tetragonal Au1 Cu2 Sb1 Se4 (space group I-42m) by HISS => maximum zone-centre vibrational frequency of the computational cell 253.4 cm-1
monoclinic Br3 Te1 (space group Cm) by PET-OMat-S+D3(BJ) (machine-learned potential) => mean atomic volume 33.6 Å^3/atom
monoclinic Mo3 S4 Se1 Te1 (space group Cm) by MGGAC => orientationally averaged effective hole mass (harmonic average) 0.917 m₀
trigonal As1 Cl1 Se1 (space group P3m1) by rev-vdW-DF2 => calculated E_g^dir 1.111 eV